DFT results

## FeNaO2 (#92)
Boltzmann equation in r2SCAN+U results
share of the lattice thermal conductivity that is tunnelling between modes at 300 K by the Boltzmann equation in r2SCAN+U: 12.30 %
mean width of the phonons, as a share of their frequency, in r2SCAN+U at 300 K: 3.5 %